Computed values

## hydroxylated monoclinic HfO2(-111), with 2.3 terminal OH, 2.3 bridging OH and 2.3 H2O per nm², reaction O-H* + AlCl3 → O-AlCl2* + HCl (first ligand exchange), 1.31 nm² cell
r2SCAN+rVV10 results
highest occupied level of the slab relative to the vacuum level before the reaction: -6.56 eV
vacuum-aligned lowest empty level of the slab before the surface reaction: -1.74 eV

## orthorhombic TiSi<sub>2</sub> (titanium disilicide) [Fddd], isolated 1.24 nm thick (111) slab, with a the shortest axis and c the longest, 20 atomic layers, both faces Si-terminated and cut 0.28 Å above the next Si layer, with 4.4 H atoms/nm² adsorbed in an ordered layer on the top face, 300 K, current along [10-1]
PBEsol on rescaled r2SCAN geometries results
remark: not checked against measurements
ballistic Landauer conductance per width: 5.52 G₀/nm
ballistic conductance per unit cross-sectional area: 0.346 ×10¹⁵ S/m²
(G<sub>bal</sub>/A)/(G<sub>bal</sub>/A)_bulk: 0.592
conductivity relative to bulk at the same constant relaxation time: 0.311

## the reaction NH2* → NH* + H* on Ir(111) precovered with 7.8 NH per nm², 1.03 nm² cell
harmonic transition-state theory on r2SCAN+rVV10//rev-vdW-DF2 results
remark: the same calculation in rev-vdW-DF2 missed its lab check on clean surfaces' barriers; the layer has a lower arrangement that the search missed; the barrier may be far too high, as the path may not begin at the reactant's lowest pose; the barrier may be too low, as DFT didn't follow the whole path
base-10 logarithm of the forward reaction rate constant in s⁻¹ at 200 °C: -3.9
base-10 logarithm of the forward reaction rate constant in s⁻¹ at 300 °C: -1.0
base-10 logarithm of the forward reaction rate constant in s⁻¹ at 400 °C: 0.9
log10 of the site-normalized backward rate constant in s⁻¹ at unit coverages, 300 °C: 0.5

## cubic ZrC (zirconium carbide) [Fm-3m], point defect Zn<sub>C</sub>, rich limits set by the pure elements or spontaneous vacancies, ignoring other compounds
optB86b-vdW on r2SCAN geometries results
remark: not checked against measurements
heat of solution of bulk zinc at the Zr-rich limit: 1.89 eV
heat of solution of bulk zinc at the C-rich limit: 3.08 eV

## Si<sub>3</sub>N<sub>4</sub> (amorphous, surface NH<sub>2</sub>: 4.3 nm⁻², surface NH: 4.3 nm⁻²), band of the Si-N stretch of NH2 bonded to Si (mixed with the motion of the slab's own bonds; 6 modes per cell), 1.2 nm² cell
r2SCAN+rVV10 results
remark: not checked against measurements; one small patch, and a learned potential made the glass
per-cell infrared absorption intensity for light polarized normal to the surface: 120 km/mol

## alpha-quartz GeO2 [P3121], interstitial Pd
r2SCAN with HSE06 band edges results
remark: a lower state may be missing
upper limit of the stable charge-state range: 3 e

## HF/Ge(100) at a coverage of 1.6 HF per nm² (starting from the clean p(2×2) buckled-dimer surface), recoil ejection of GeF from the surface, kick along the outward normal to the group GeF as a whole, which has 3 Ge-Ge bonds to the surface and whose Ge lies 1.68 Å below the highest atom, 1.28 nm² cell at 0 K
HSE06 on r2SCAN geometries results
remark: the same calculation in r2SCAN missed its lab check on differences between elements' cohesive energies
frozen-geometry removal energy E<sub>rem</sub> of neutral GeF: 5.07 eV

## glassy Ga<sub>2</sub>O<sub>3</sub>, O atom (bonded to 3 Ga at 1.82 to 1.93 Å) (the 3rd highest in coupling of 3 such), defect-free, quenched sample 5
LAK on r2SCAN geometries results
remark: such values missed their lab check; a learned potential made the glass
electric quadrupole coupling constant C_Q of the O-17 nucleus: 4.23 MHz

## zinc blende ZnO with Sc on 12.5% of the cation sites and compensating vacancies on 6.25% of the cation sites, stress-free, one quasi-random Zn39Sc6O48 cell
DFT (PBEsol) results
remark: the same calculation in HSE06 missed its lab check
theoretical band gap E<sub>g</sub> (counting any defect levels): 0.97 eV

## P-4m2 phase of GaAlAs<sub>2</sub> with selenium substituted for 1.56% of its arsenic atoms (3.4×10²⁰ dopants per cm³), ordered alloy, periodic array of neutral dopants, at the undoped r2SCAN lattice, no spin-orbit coupling
TASK on r2SCAN geometries results
remark: the same calculation in HSE06 missed its lab check
theoretical carrier-induced bandgap shift at matched electron density (undoped host, uniform neutralising background): -0.008 eV

## orthorhombic IrSi (iridium monosilicide) [Pnma], rhodium diffusion via vacancies, on Ir's site, paired with a vacancy of Ir, axes b < a < c
RPBE on r2SCAN geometries results
remark: not checked against measurements
solute–vacancy binding energy (positive = attractive): 0.01 eV

## decomposition of surface-bound HCOOH to surface-bound CHOH and O on Mo(110) already carrying 6.2 O adatoms per nm², 1.12 nm² cell
harmonic transition-state theory on rev-vdW-DF2 results
remark: this method missed its lab check on clean surfaces' barriers; the barrier may be too high, as the path starts above the reactants' lowest state
base-10 logarithm of the forward reaction rate constant in s⁻¹ at 200 °C: 8.6
base-10 logarithm of the forward reaction rate constant in s⁻¹ at 300 °C: 9.4
base-10 logarithm of the forward reaction rate constant in s⁻¹ at 400 °C: 10.0